interstitial-type H defect near the boundary of non-crystalline Al2O3 on non-crystalline Si3N4, site in a-Si3N4 at 2.3 Å from interface no. 2, bound to 1 N in the +1 state and to 1 Al plus 1 Si in the -1 state | TASK (remark: one site in one model; its depth differs with its charge; the same calculation in HSE06 missed its lab check) | +1/-1 trap level above the valence band edge of amorphous Si3N4 1.36 eV
N vacancy in the near-interface region of a SiO2/Si3N4 heterostructure, within non-crystalline Si3N4, 0.7 Å from interface no. 1 | r2SCAN (remark: one site in one model; the defect moves or rebonds away from this site; the same calculation in HSE06 missed its lab check) | +1/-1 trap level above the valence band edge of amorphous Si3N4 2.43 eV